Calculated properties

At the HISS+SOC level, ordered Cd0.2Zn0.8Te(100) surface (I-4, #82) (9.7 Å thick film) shows an ionization energy of 5.91 eV.
At the HSE06 level, La2Ir(10-10) surface (P-3m1, #164) (7.3 Å thick film) shows a density of states within about 0.2 eV of the Fermi level of 1.073 states/eV per atom.
According to MACE-MPA-0 (machine-learned potential), BaAgCuSeS (C2/m) has a volume of 24.5 Å³/atom.
At the PBEsol level, Mg2AgGaS4 (Fmm2, #42) shows a median energy of the optical transitions of 6.210 eV.